At the revPBE+D3(BJ) level, BiSbSn2O7 (#74) (remark: doubtful: it includes the strain energy of another functional's geometry) shows an energy of mixing from Bi2Sn2O7 and Sb2Sn2O7 in the Fd-3m structure of -1.611 meV/atom.